Calculated properties

Compound & Space group & Theory & Density [g/cm³] & Cohesive energy [eV/atom] \\
\hline
Cs₂ReI₆ (cesium rhenium iodide) & Fm3̄m & r2SCAN+rVV10 & 5.44 & 2.93 \\